Simulation summary

TiNbSiGe in Pmmm by DFT-PBEsol => density of states within about 0.2 eV of the Fermi level 0.555 states/eV per atom
Mg2HgO3 in Immm by SevenNet-l3i5 (machine-learned potential) => lowest optical phonon at the zone centre (negative if imaginary) 25.23 cm⁻¹
Co6PtNi in P-6m2, under uniaxial strain of +2% in the [11-20] direction, other dimensions fixed by WC => net magnetic moment 1.38 μB per atom
ordered Cd0.5Zn0.5S in P3m1, [0001] axis strained uniaxially by +1% by Stillinger-Weber (force field) => volume 22.3 Å³ per atom
Ta2N2PCl in Pc, +1% biaxial strain in the (010) plane by DFT-PBE => volume 14.7 Å³ per atom
WReS2Te2 in P-6m2 by DFT-PBEsol => density of states within about 0.2 eV of the Fermi level 0.352 states/eV per atom
ordered In0.5Ga0.5P0.75As0.25 in Pmm2, under uniaxial strain of +2% in the [100] direction, other dimensions fixed by HSE06@PBE => calculated band gap 1.27 eV
Hf2MoCN2 in P3m1 by DFT-PBEsol => lattice constant a 3.172 Å, lattice constant c 7.658 Å, density 12.27 g/cm³, mean distance to the nearest neighbour 2.182 Å, shortest distance from N to its first shell of neighbours 2.151 Å, longest distance from N to its first shell of neighbours 2.312 Å
titanium nitride (TiN) in P6_3/mmc, [11-20] axis strained uniaxially by -2% by DFT-PBEsol => lattice constant c 10.53 Å, density 5.418 g/cm³, mean distance to the nearest neighbour 2.108 Å, shortest distance from N to its first shell of neighbours 2.098 Å, longest distance from N to its first shell of neighbours 2.152 Å, mean transverse strain 0.397 % [experiment: unstrained TiN (face-centred cubic, Fm-3m): density = 5.4 g/cm³ (298 K)]
PtSe2, sheet, +1.5% biaxial strain in its plane by DFT-PBEsol => lowest optical phonon at the zone centre (negative if imaginary) 176.3 cm⁻¹
Zn2Hg4S3Te3 in P3m1 by Stillinger-Weber (force field) => bulk modulus 66 GPa
MnFePd3Ni3 in Pmmm by DFT (LDA) (remark: doubtful: it includes the strain energy of another functional's geometry) => formation energy 0.01 eV per atom
nickel (Ni) in Fm-3m by revPBE => density of states within about 0.2 eV of the Fermi level 1.731 states/eV per atom, mean Fermi velocity 2.717 10⁵ m/s, spin polarisation near the Fermi level -79.77 %, shear modulus (Hill average) 88.58 GPa, Young's modulus (Hill average) 228.7 GPa, elastic constant C11 256.1 GPa [experiment: shear modulus = 78 GPa (approximate), Young's modulus = 214 GPa (fcc), C11 = 244 GPa (single crystal, 298 K)]
ordered ZnS0.625Se0.375 in P3m1 by DFT-PBEsol => hole mass (harmonic mean over directions) 0.390 m_e
MoPtSe4 in P2/m by DFT (LDA) (remark: doubtful: it includes the strain energy of another functional's geometry) => formation energy -0.22 eV per atom
Ga2AlN3 in P3m1, -0.8% (10-10) biaxial strain by DFT-PBEsol => lattice constant c 15.24 Å, density 5.272 g/cm³, mean distance to the nearest neighbour 1.912 Å, shortest distance from N to its first shell of neighbours 1.887 Å, longest distance from N to its first shell of neighbours 1.951 Å, strain normal to the (10-10) plane 0.518 %
CuNi2O3 in I4/mmm by DFT-PBE => net magnetic moment 0.55 μB per atom
NiCuAl2 in P2/m, +0.5% (001) biaxial strain by DFT-PBE => density of states within about 0.2 eV of the Fermi level 0.363 states/eV per atom, mean Fermi velocity 6.672 10⁵ m/s
Si3Fe in Fm-3m by DFT-r2SCAN => volume 11.9 Å³ per atom
α-sodium aluminate in R-3m, [1-100] axis strained uniaxially by -0.5% by PBE0@PBE => calculated smallest direct gap 7.189 eV
MgNi11O16 in C222 by PBE+U => largest spin moment on one atom 1.780 μB
TaW3 in Ama2, +2.25% uniaxial strain along [001], other dimensions held by PET-OMat-S (machine-learned potential) => energy relative to the unstrained cell 9.895 meV/atom, uniaxial stress, positive in tension 8.146 GPa
Ga3PAs2 in I-4m2, with the lattice vectors of In3PAs2 by PET-OMAD-S (machine-learned potential) => shear modulus (Hill average) 30.36 GPa, Young's modulus (Hill average) 60.87 GPa, elastic constant C11 62.47 GPa, elastic constant C12 -4.89 GPa, elastic constant C13 3.20 GPa, elastic constant C33 55.54 GPa
Ru2IrNiSi8 in R3m, pressure: 20 GPa by vdW-DF-cx => density of states within about 0.4 eV of the Fermi level 0.327 states/eV per atom